DFT-r2SCAN run on substitutional zirconium on an palladium site in a-Pd80Si20, mean over sites (remark: this method missed its lab check; a learned potential made the glass; some hops end in hardly any well; some hops differ from the host atom's; sites were chosen for an easy hop of the host's atom) finished: vacancy-mechanism activation energy referenced to Pd self-diffusion, ΔEm − Eb with Eb positive for attraction = -0.07 eV